Relaxed structures from a DFT study of these cases:
- an O vacancy with added 2 H near the interface of monoclinic HfO2(001) on amorphous SiO2
- an O vacancy near the interface of monoclinic HfO2(001) on amorphous SiO2

They can include metastable forms and reference structures, such as a clean host or a free molecule. Learned potentials proposed many of the starting structures, and made any amorphous part.

A periodic cell (H2Hf50O177Si39, charge -2), relaxed in r2SCAN:
268
Lattice="11.4649 0 0 0.1224 11.5557 0 0 0 26.6217" pbc="T T T"
O 0.532 4.087 0.045
O 10.496 1.833 0.089
O 2.872 8.655 0.087
O 7.932 8.839 0.103
O 3.454 11.328 0.078
O 1.168 6.737 0.197
O 6.151 4.179 0.286
O 2.772 2.304 0.499
O 9.642 5.3 0.52
O 0.579 9.316 0.515
O 7.451 0.248 0.619
Hf 5.672 11.412 0.701
O 5.441 7.023 0.758
Hf 3.53 6.79 0.966
Hf 9.985 9.025 0.982
Hf 0.776 2.24 1.223
Hf 7.753 4.499 1.238
Hf 9.119 0.795 1.405
Hf 4.731 3.205 1.39
Hf 0.13 5.591 1.589
Hf 2.405 10.109 1.556
O 3.604 4.902 1.729
Hf 6.814 7.993 1.683
O 1.19 0.324 1.761
O 8.304 2.692 1.781
O 5.85 9.735 1.877
O 10.623 7.362 1.987
O 5.472 1.448 2.348
O 10.129 10.695 2.386
O 0.912 3.779 2.535
O 7.744 6.173 2.45
O 3.288 8.365 2.56
O 10.809 1.755 2.726
O 8.609 8.679 2.715
O 6.29 4.026 2.806
O 1.685 6.286 2.802
O 3.862 10.98 2.761
O 3.553 2.869 3.224
O 10.336 5.135 3.225
O 8.15 0.576 3.285
O 1.251 9.755 3.269
O 5.891 7.598 3.494
Hf 0.208 0.019 3.662
Hf 7.143 2.31 3.693
Hf 2.617 4.632 3.705
Hf 9.493 6.988 3.72
Hf 4.833 9.367 3.757
Hf 3.971 1.066 4.036
Hf 1.773 7.946 4.143
Hf 8.66 10.31 4.112
Hf 10.86 3.365 4.161
Hf 6.317 5.698 4.179
O 1.934 0.803 4.39
O 6.646 10.058 4.436
O 8.851 3.075 4.465
O 4.32 5.41 4.45
O 11.226 7.58 4.547
O 5.868 1.332 5.02
O 10.551 10.571 5.04
O 1.317 3.656 5.087
O 8.224 5.947 5.101
O 3.649 8.273 5.152
O 11.149 1.487 5.324
O 4.367 10.749 5.337
O 6.6 3.798 5.366
O 2.068 6.102 5.396
O 8.95 8.404 5.361
O 3.593 2.049 5.894
O 10.497 4.387 5.946
O 1.361 8.982 5.92
O 8.277 11.279 5.934
O 5.955 6.591 6.04
Hf 1.587 1.74 6.299
Hf 6.268 10.97 6.312
Hf 8.475 4.066 6.351
Hf 3.923 6.373 6.386
Hf 10.843 8.64 6.357
Hf 9.898 0.433 6.728
Hf 5.317 2.761 6.721
Hf 0.773 5.08 6.793
Hf 7.699 7.354 6.804
Hf 3.098 9.679 6.769
O 2.12 11.456 7.031
O 8.917 2.224 7.056
O 4.359 4.543 7.11
O 6.692 9.122 7.062
O 11.324 6.88 7.208
O 6.207 1.056 7.641
O 1.654 3.354 7.693
O 8.578 5.654 7.749
O 3.996 7.966 7.75
O 10.884 10.285 7.651
O 0.092 1.3 7.934
O 4.779 10.535 7.924
O 7.003 3.64 7.98
O 2.447 5.924 8.03
O 9.351 8.209 8.024
O 8.848 0.115 8.53
O 4.284 2.452 8.523
O 2.015 9.326 8.526
O 11.172 4.737 8.576
O 6.658 7.04 8.659
Hf 7.893 1.902 8.911
Hf 5.653 8.815 8.937
Hf 1.06 11.136 8.928
Hf 3.331 4.224 8.983
Hf 10.238 6.536 9.081
Hf 4.717 0.634 9.325
Hf 0.177 2.919 9.365
Hf 9.391 9.852 9.394
Hf 7.106 5.211 9.456
Hf 2.485 7.571 9.485
O 2.699 0.298 9.634
O 9.627 2.575 9.701
O 7.39 9.527 9.676
O 5.086 4.903 9.842
O 0.53 7.098 9.923
O 6.624 0.883 10.236
O 11.262 10.115 10.233
O 2.05 3.185 10.286
O 8.962 5.473 10.382
O 4.439 7.756 10.371
O 5.132 10.248 10.5
O 0.432 1.004 10.556
O 7.339 3.345 10.558
O 2.835 5.621 10.643
O 9.706 7.955 10.72
O 4.342 1.627 11.075
O 2.098 8.796 11.131
O 8.927 10.973 11.145
O 11.279 3.997 11.156
Hf 2.317 1.212 11.524
O 6.706 6.106 11.492
Hf 9.242 3.579 11.552
Hf 7.018 10.382 11.599
Hf 4.718 5.885 11.653
Hf 0.116 8.275 11.745
Hf 6.217 2.136 11.917
Hf 3.889 9.44 11.921
Hf 10.54 0.018 11.975
Hf 1.55 4.591 12.026
H 10.149 1.975 12.079
Hf 8.439 6.981 12.332
O 7.56 8.7 12.347
O 3.026 11.126 12.284
O 5.098 3.876 12.555
O 1.453 6.86 12.628
O 2.568 2.896 12.813
O 11.003 9.814 12.786
O 6.642 0.413 12.872
O 8.026 2.553 12.898
O 4.035 7.606 12.941
O 9.259 4.934 13.047
O 0.706 0.661 13.179
O 10.476 7.018 13.153
O 5.381 10.144 13.16
O 3.273 5.334 13.287
O 4.815 1.65 13.623
Si 4.016 3.101 13.553
O 0.422 4.717 13.624
Si 2.742 6.841 13.593
Si 10.53 5.514 13.898
Si 9.068 1.626 13.969
Si 5.357 0.017 14.06
H 10.15 2.642 14.223
O 1.708 9.82 14.248
O 8.07 6.892 14.341
Si 0.952 11.295 14.493
O 4.15 11.177 14.979
O 3.81 3.509 15.071
O 2.432 7.403 15.083
O 10.988 10.999 15.231
O 6.329 0.177 15.371
O 8.293 1.814 15.491
O 10.362 5.321 15.506
Si 1.792 8.827 15.541
O 9.164 9.003 15.482
O 1.717 0.448 15.666
Si 8.287 7.644 15.725
O 0.277 8.642 16.066
Si 10.495 9.699 16.05
Si 6.943 1.377 16.238
Si 3.151 11.186 16.193
O 5.928 2.672 16.425
O 6.849 7.953 16.384
Si 4.574 3.548 16.476
O 2.703 9.652 16.605
O 4.788 5.132 16.76
Si 10.232 5.783 17.04
O 9.018 6.84 16.975
O 3.57 0.365 17.531
O 0.15 6.477 17.52
O 3.496 3.018 17.562
O 4.623 7.68 17.607
O 10.193 10.158 17.56
O 7.143 0.806 17.767
Si 6.116 8.325 17.75
Si 4.221 6.133 17.895
O 6.275 9.91 17.908
O 2.637 6.018 18.114
O 9.999 4.635 18.212
Si 3.109 1.677 18.353
O 1.525 1.607 18.665
Si 1.193 6.344 18.732
Si 6.997 11.095 18.736
O 6.686 7.676 19.149
Si 10.024 10.545 19.094
O 4.979 5.658 19.247
O 10.725 0.344 19.403
O 8.435 10.684 19.404
O 1.265 7.707 19.587
O 3.956 1.728 19.721
Si 10.719 4.346 19.662
O 0.661 5.157 19.7
Si 0.389 1.419 19.802
O 5.929 11.359 19.929
O 11.047 2.801 19.956
Si 6.157 6.43 20.026
O 10.706 9.389 20.018
O 7.393 5.444 20.311
Si 0.706 8.893 20.502
O 1.813 10.09 20.458
Si 4.798 0.78 20.705
O 9.807 4.822 20.924
O 1.157 0.969 21.184
O 5.809 1.712 21.546
Si 8.338 5.002 21.542
O 5.486 6.83 21.464
Si 2.178 11.218 21.58
O 3.778 11.538 21.578
O 5.219 4.205 21.978
O 7.746 3.59 22.143
O 0.576 8.429 22.058
Si 6.239 3.009 22.377
Si 5.039 5.714 22.549
O 8.307 6.184 22.681
O 1.691 10.596 23.02
O 3.549 5.852 23.099
Si 0.734 9.31 23.405
O 6.008 5.838 23.841
O 6.069 2.507 23.917
O 10.752 9.789 23.925
Si 7.402 6.608 23.98
O 7.119 8.172 24.244
O 10.139 0.689 24.312
O 1.705 4.698 24.35
O 11.248 2.98 24.407
O 8.27 10.419 24.491
O 3.537 1.446 24.582
Si 3.216 5.2 24.558
O 1.325 8.4 24.599
O 10.704 5.496 24.748
Si 9.804 10.756 24.79
Si 4.809 2.451 24.908
O 4.134 3.908 24.923
Si 0.333 4.36 25.06
Si 11.099 1.602 25.195
O 8.146 6.026 25.3
Si 7.265 9.419 25.295
O 1.132 1.051 25.643
O 3.445 6.247 25.705
O 5.934 10.206 25.712
Si 9.687 6.218 25.775
Si 2.761 1.097 25.97
O 10.136 7.73 25.991
Si 1.372 8.223 26.2
O 5.217 1.845 26.372
O 9.976 10.76 26.404

A periodic cell (H2Hf50O177Si39, charge -2), relaxed in r2SCAN:
268
Lattice="11.4649 0 0 0.1224 11.5557 0 0 0 26.6217" pbc="T T T"
O 0.53 4.084 0.045
O 10.496 1.83 0.093
O 2.872 8.65 0.086
O 7.93 8.838 0.108
O 3.453 11.325 0.075
O 1.165 6.733 0.192
O 6.155 4.175 0.288
O 2.774 2.3 0.5
O 9.637 5.296 0.52
O 0.578 9.311 0.511
O 7.449 0.238 0.636
Hf 5.667 11.408 0.714
O 5.443 7.013 0.764
Hf 3.531 6.784 0.966
Hf 9.986 9.019 0.983
Hf 0.778 2.234 1.223
Hf 7.756 4.49 1.243
Hf 9.121 0.787 1.411
Hf 4.734 3.2 1.39
Hf 0.132 5.587 1.589
Hf 2.405 10.104 1.554
O 3.605 4.894 1.727
Hf 6.818 7.982 1.687
O 1.189 0.316 1.76
O 8.305 2.682 1.785
O 5.851 9.722 1.877
O 10.623 7.354 1.987
O 5.476 1.443 2.349
O 10.132 10.686 2.39
O 0.915 3.773 2.534
O 7.749 6.163 2.458
O 3.292 8.358 2.558
O 10.812 1.749 2.728
O 8.612 8.671 2.718
O 6.292 4.017 2.809
O 1.69 6.279 2.799
O 3.87 10.974 2.752
O 3.557 2.862 3.223
O 10.343 5.128 3.232
O 8.163 0.57 3.3
O 1.257 9.746 3.269
O 5.898 7.588 3.501
Hf 0.21 0.011 3.662
Hf 7.148 2.302 3.699
Hf 2.619 4.622 3.703
Hf 9.493 6.978 3.722
Hf 4.836 9.356 3.755
Hf 3.976 1.057 4.035
Hf 1.777 7.937 4.141
Hf 8.664 10.297 4.116
Hf 10.863 3.356 4.165
Hf 6.321 5.684 4.185
O 1.938 0.796 4.384
O 4.322 5.399 4.449
O 6.649 10.054 4.43
O 8.855 3.075 4.465
O 11.23 7.568 4.545
O 5.874 1.316 5.021
O 10.556 10.559 5.042
O 1.322 3.643 5.085
O 8.231 5.931 5.111
O 3.653 8.258 5.15
O 11.151 1.474 5.321
O 4.366 10.735 5.332
O 6.604 3.783 5.371
O 2.07 6.088 5.398
O 8.952 8.387 5.361
O 3.599 2.035 5.892
O 1.364 8.966 5.918
O 10.506 4.359 5.97
O 5.958 6.564 6.049
O 8.283 11.238 5.957
Hf 1.591 1.737 6.292
Hf 6.269 10.948 6.313
Hf 8.478 4.049 6.362
Hf 3.927 6.353 6.388
Hf 10.847 8.621 6.354
Hf 9.903 0.419 6.73
Hf 5.324 2.744 6.726
Hf 0.783 5.073 6.803
Hf 7.702 7.33 6.811
Hf 3.105 9.659 6.762
O 8.902 2.195 7.04
O 6.674 9.085 7.045
O 2.123 11.441 7.018
O 4.359 4.524 7.111
O 11.325 6.866 7.211
O 6.21 1.035 7.638
O 1.658 3.342 7.689
O 3.998 7.949 7.748
O 10.888 10.26 7.654
O 8.594 5.63 7.765
O 0.099 1.291 7.921
O 4.78 10.514 7.918
O 7.007 3.622 7.993
O 2.456 5.912 8.037
O 9.346 8.188 8.021
O 4.286 2.433 8.52
O 2.017 9.308 8.522
O 8.891 0.119 8.56
O 11.219 4.751 8.619
O 6.673 7.015 8.675
Hf 7.914 1.899 8.924
Hf 5.646 8.783 8.933
Hf 1.081 11.129 8.895
Hf 3.337 4.208 8.989
Hf 10.231 6.516 9.092
Hf 4.731 0.613 9.31
Hf 0.168 2.907 9.363
Hf 9.378 9.823 9.379
Hf 7.128 5.182 9.491
Hf 2.489 7.556 9.494
O 2.708 0.278 9.621
O 7.378 9.549 9.623
O 9.628 2.655 9.653
O 5.092 4.875 9.852
O 0.531 7.087 9.938
O 6.63 0.859 10.221
O 11.269 10.136 10.238
O 2.054 3.177 10.285
O 8.978 5.469 10.411
O 4.437 7.73 10.373
O 0.444 0.991 10.522
O 5.117 10.225 10.495
O 7.37 3.303 10.586
O 2.832 5.602 10.656
O 9.71 7.957 10.715
O 4.335 1.612 11.059
O 2.103 8.789 11.138
O 11.285 3.845 11.242
O 8.936 10.865 11.162
Hf 2.329 1.208 11.501
O 6.704 6.062 11.498
Hf 7.001 10.364 11.574
Hf 9.265 3.49 11.666
Hf 4.715 5.864 11.661
Hf 0.129 8.232 11.756
H 9.717 1.655 11.867
Hf 6.204 2.129 11.9
Hf 3.892 9.438 11.941
Hf 10.723 11.475 11.85
Hf 1.554 4.566 12.052
Hf 8.441 6.966 12.309
O 7.471 8.644 12.279
O 3.019 11.127 12.294
O 5.064 3.857 12.549
O 1.463 6.853 12.639
O 6.651 0.4 12.822
O 2.557 2.873 12.821
O 11.011 9.782 12.786
O 4.04 7.596 12.949
O 9.231 4.986 13.039
O 0.663 0.652 13.124
O 7.822 2.665 13.053
O 10.485 7.024 13.157
O 5.385 10.157 13.172
O 3.266 5.325 13.308
O 4.8 1.622 13.615
Si 4.008 3.071 13.558
O 0.415 4.737 13.635
Si 2.748 6.837 13.608
H 9.152 0.578 13.677
Si 10.514 5.519 13.904
Si 5.418 0.037 14.066
Si 9.08 2.101 14.096
O 1.724 9.826 14.227
O 8.092 6.948 14.334
Si 0.973 11.309 14.448
O 3.783 3.476 15.073
O 2.434 7.421 15.091
O 4.291 11.153 15.079
O 11.019 11.036 15.212
O 6.465 0.321 15.307
O 10.329 5.311 15.509
Si 1.792 8.849 15.534
O 9.161 9.07 15.49
O 1.794 0.484 15.561
O 8.346 2.079 15.63
Si 8.303 7.693 15.719
Si 10.508 9.747 16.044
O 0.273 8.67 16.051
Si 3.179 11.211 16.186
Si 6.974 1.504 16.261
O 6.862 7.979 16.388
O 5.902 2.741 16.459
Si 4.533 3.59 16.478
O 2.682 9.693 16.601
O 4.726 5.184 16.71
Si 10.231 5.805 17.034
O 9.048 6.896 16.967
O 3.532 0.409 17.539
O 0.171 6.476 17.487
O 3.466 3.07 17.579
O 4.624 7.729 17.591
O 10.231 10.223 17.555
Si 6.117 8.373 17.74
O 7.14 0.871 17.769
Si 4.219 6.182 17.874
O 6.274 9.963 17.869
O 2.644 6.07 18.142
O 9.988 4.678 18.224
Si 3.083 1.722 18.362
O 1.499 1.648 18.673
Si 1.185 6.38 18.725
Si 6.986 11.143 18.714
Si 10.017 10.591 19.09
O 5.015 5.684 19.196
O 6.672 7.739 19.154
O 10.701 0.392 19.427
O 8.423 10.718 19.374
O 1.227 7.755 19.561
O 3.936 1.765 19.726
Si 10.713 4.388 19.671
O 0.652 5.201 19.702
Si 0.373 1.46 19.82
O 5.911 11.39 19.904
O 11.041 2.846 19.976
Si 6.156 6.471 20.011
O 10.682 9.433 20.022
O 7.398 5.497 20.309
Si 0.683 8.929 20.496
O 1.793 10.124 20.453
Si 4.786 0.807 20.695
O 9.803 4.864 20.933
O 1.149 1.001 21.195
O 5.456 6.845 21.444
O 5.807 1.729 21.536
Si 8.331 5.037 21.542
O 3.647 0.003 21.57
Si 2.168 11.244 21.58
O 5.207 4.218 21.963
O 0.567 8.451 22.049
O 7.734 3.621 22.131
Si 6.232 3.028 22.367
Si 5.026 5.727 22.535
O 8.303 6.211 22.687
O 1.686 10.611 23.019
O 3.539 5.857 23.096
Si 0.733 9.321 23.403
O 5.999 5.849 23.824
O 6.065 2.521 23.907
O 10.751 9.792 23.93
Si 7.392 6.619 23.985
O 10.136 0.69 24.317
O 7.106 8.179 24.254
O 11.248 2.978 24.408
O 1.702 4.701 24.352
O 8.267 10.421 24.497
O 3.538 1.447 24.58
Si 3.214 5.201 24.556
O 1.327 8.406 24.593
O 10.696 5.491 24.749
Si 9.802 10.757 24.795
Si 4.81 2.453 24.905
O 4.131 3.91 24.922
Si 0.33 4.359 25.061
Si 11.099 1.601 25.198
O 8.136 6.028 25.301
Si 7.261 9.425 25.304
O 1.133 1.051 25.643
O 3.446 6.248 25.703
O 5.93 10.211 25.719
Si 9.679 6.214 25.775
Si 2.763 1.095 25.968
O 10.131 7.725 25.991
Si 1.373 8.22 26.195
O 5.22 1.844 26.368
O 9.974 10.758 26.409

A periodic cell (H2Hf50O177Si39, charge -2), relaxed in r2SCAN:
268
Lattice="11.4649 0 0 0.1224 11.5557 0 0 0 26.6217" pbc="T T T"
O 10.508 1.844 0.106
O 0.537 4.094 0.058
O 2.892 8.656 0.104
O 7.948 8.834 0.103
O 3.47 11.338 0.078
O 1.18 6.743 0.212
O 6.199 4.181 0.293
O 2.8 2.316 0.503
O 9.652 5.322 0.507
O 0.6 9.33 0.526
O 7.471 0.254 0.637
Hf 5.694 11.418 0.707
O 5.458 7.027 0.784
Hf 3.546 6.795 1
Hf 10.008 9.033 0.992
Hf 0.799 2.252 1.228
Hf 7.792 4.505 1.256
Hf 9.144 0.798 1.419
Hf 4.769 3.208 1.381
Hf 0.154 5.601 1.596
Hf 2.436 10.123 1.562
O 3.646 4.899 1.74
Hf 6.843 7.995 1.691
O 1.219 0.336 1.764
O 8.339 2.697 1.799
O 5.888 9.742 1.886
O 10.649 7.371 1.994
O 5.508 1.461 2.345
O 10.162 10.704 2.401
O 0.947 3.794 2.539
O 7.78 6.183 2.466
O 3.327 8.384 2.575
O 10.842 1.77 2.733
O 8.64 8.692 2.724
O 6.326 4.036 2.819
O 1.735 6.3 2.791
O 3.905 10.995 2.758
O 3.594 2.878 3.224
O 10.369 5.148 3.236
O 8.189 0.588 3.307
O 1.288 9.769 3.273
O 5.933 7.611 3.511
Hf 0.247 0.035 3.664
Hf 7.189 2.328 3.707
Hf 2.665 4.641 3.701
Hf 9.53 7.004 3.732
Hf 4.879 9.382 3.763
Hf 4.019 1.08 4.037
Hf 1.818 7.962 4.146
Hf 8.702 10.32 4.124
Hf 10.901 3.378 4.169
Hf 6.363 5.709 4.192
O 1.979 0.821 4.386
O 6.69 10.072 4.447
O 8.894 3.098 4.475
O 4.363 5.425 4.455
O 11.271 7.595 4.547
O 5.916 1.342 5.028
O 10.594 10.587 5.042
O 1.362 3.674 5.082
O 8.272 5.958 5.116
O 3.699 8.284 5.16
O 11.191 1.501 5.315
O 4.414 10.763 5.341
O 6.647 3.811 5.384
O 2.114 6.123 5.392
O 8.995 8.416 5.373
O 3.645 2.072 5.893
O 1.411 9.01 5.912
O 10.549 4.392 5.972
O 8.328 11.27 5.966
O 6.005 6.603 6.053
Hf 1.636 1.772 6.282
Hf 6.317 10.979 6.325
Hf 8.521 4.081 6.372
Hf 3.974 6.391 6.389
Hf 10.893 8.67 6.354
Hf 9.947 0.454 6.733
Hf 5.371 2.768 6.734
Hf 0.825 5.127 6.79
Hf 7.748 7.363 6.822
Hf 3.155 9.689 6.765
O 8.945 2.225 7.048
O 2.192 11.483 7.02
O 4.414 4.556 7.109
O 6.736 9.129 7.075
O 11.383 6.924 7.212
O 10.941 10.306 7.642
O 6.267 1.065 7.651
O 1.706 3.395 7.676
O 8.641 5.669 7.762
O 4.055 7.986 7.758
O 0.155 1.339 7.895
O 4.831 10.548 7.938
O 7.06 3.653 8.01
O 2.506 5.958 8.021
O 9.398 8.234 8.047
O 4.333 2.457 8.533
O 2.062 9.343 8.513
O 8.954 0.157 8.587
O 11.275 4.827 8.61
O 6.713 7.051 8.676
Hf 7.958 1.923 8.934
Hf 1.136 11.167 8.878
Hf 3.4 4.252 8.975
Hf 5.702 8.826 8.954
Hf 10.307 6.593 9.109
Hf 4.775 0.639 9.334
Hf 0.246 2.978 9.32
Hf 9.442 9.859 9.422
Hf 7.198 5.234 9.488
Hf 2.543 7.596 9.493
O 9.696 2.696 9.636
O 2.76 0.284 9.663
O 7.435 9.564 9.68
O 5.161 4.904 9.842
O 0.589 7.174 9.973
O 6.668 0.896 10.237
O 11.322 10.23 10.216
O 2.12 3.218 10.265
O 9.017 5.615 10.397
O 4.489 7.767 10.387
O 0.514 1.109 10.453
O 5.171 10.252 10.532
O 7.457 3.327 10.613
O 2.894 5.642 10.61
O 9.819 8.061 10.774
O 4.394 1.621 11.1
O 2.161 8.855 11.123
O 11.339 3.935 11.185
O 8.99 10.911 11.215
Hf 2.367 1.219 11.536
O 6.761 6.108 11.492
Hf 9.348 3.444 11.623
Hf 4.777 5.903 11.633
Hf 7.068 10.376 11.623
Hf 10.595 0.279 11.722
Hf 0.221 8.362 11.799
Hf 6.257 2.162 11.915
Hf 1.609 4.599 11.991
Hf 3.932 9.466 11.975
Hf 8.51 6.958 12.314
O 7.587 8.669 12.336
O 3.039 11.142 12.352
O 5.142 3.907 12.521
O 1.52 6.845 12.554
O 2.619 2.902 12.79
O 11.197 10.083 12.772
O 6.717 0.451 12.865
O 9.427 4.948 13.024
O 4.062 7.616 12.969
O 0.632 0.681 13.051
O 7.924 2.776 13.124
O 3.336 5.314 13.234
O 10.556 7.11 13.209
O 5.443 10.195 13.192
Si 4.057 3.162 13.537
O 4.914 1.736 13.627
O 0.533 4.761 13.632
Si 2.776 6.802 13.573
H 9.04 0.58 13.95
Si 10.65 5.577 13.902
O 1.643 9.432 14.031
Si 5.419 0.093 14.062
Si 0.7 10.905 14.086
Si 8.848 2.011 14.274
O 8.038 6.816 14.303
H 10.138 2.701 14.448
O 4.189 11.337 14.945
O 3.781 3.538 15.053
O 2.417 7.2 15.098
O 10.834 10.749 15.088
O 1.523 0.07 15.298
O 6.415 0.268 15.366
O 10.482 5.401 15.515
Si 1.818 8.671 15.473
O 9.2 8.73 15.694
O 8.109 2.159 15.754
Si 8.186 7.458 15.752
Si 3.012 11.129 15.966
Si 10.51 9.562 16.107
O 0.361 8.589 16.155
O 6.75 7.9 16.346
Si 6.801 1.445 16.386
O 2.838 9.542 16.365
Si 4.359 3.527 16.539
O 5.67 2.596 16.634
O 4.631 5.087 16.863
O 8.728 6.478 16.968
Si 10.122 5.68 17.06
O 3.221 0.341 17.355
O 3.179 2.998 17.512
O 4.497 7.67 17.556
O 10.258 10.178 17.576
O 11.306 6.576 17.72
Si 5.992 8.302 17.693
O 6.156 9.893 17.847
O 7.06 0.777 17.852
Si 4.035 6.157 17.912
O 2.435 6.066 18.023
O 10.01 4.43 18.135
Si 2.872 1.607 18.266
O 1.319 1.542 18.699
Si 6.907 11.011 18.744
Si 1.037 6.341 18.77
O 6.545 7.678 19.11
Si 9.955 10.47 19.112
O 4.732 5.757 19.323
O 8.347 10.53 19.349
O 10.556 0.292 19.544
O 3.846 1.581 19.551
Si 10.649 4.269 19.641
O 0.597 5.072 19.681
O 1.221 7.646 19.69
Si 0.242 1.363 19.887
Si 6.005 6.462 20.02
O 10.632 9.307 20.03
O 5.863 11.271 19.961
O 10.925 2.752 20.078
O 7.229 5.442 20.252
Si 0.634 8.856 20.549
O 1.723 10.071 20.481
Si 4.701 0.749 20.624
O 9.682 4.861 20.805
O 1.064 0.937 21.24
O 5.67 1.781 21.399
Si 8.224 5.012 21.451
O 5.438 6.882 21.496
Si 2.113 11.198 21.597
O 3.704 11.547 21.557
O 7.661 3.586 22.048
O 5.149 4.25 21.987
O 0.512 8.417 22.109
Si 6.152 3.015 22.295
Si 5.006 5.757 22.578
O 8.239 6.185 22.601
O 1.681 10.572 23.049
O 3.527 5.897 23.15
Si 0.719 9.298 23.444
O 6.024 2.452 23.82
O 5.997 5.864 23.855
Si 7.404 6.621 23.943
O 10.75 9.788 23.978
O 7.14 8.187 24.229
O 10.147 0.697 24.329
O 11.23 2.996 24.422
O 1.739 4.644 24.378
O 8.272 10.44 24.512
O 3.528 1.453 24.579
Si 3.233 5.19 24.591
O 1.336 8.388 24.62
O 10.756 5.529 24.75
Si 9.804 10.773 24.818
Si 4.818 2.437 24.879
O 4.183 3.913 24.922
Si 0.347 4.363 25.071
Si 11.103 1.616 25.21
O 8.192 6.038 25.234
Si 7.276 9.419 25.299
O 1.14 1.076 25.658
O 5.944 10.2 25.726
O 3.451 6.221 25.753
Si 9.712 6.238 25.76
Si 2.772 1.108 25.976
O 10.157 7.747 26
Si 1.39 8.229 26.22
O 5.249 1.846 26.344
O 9.981 10.779 26.431
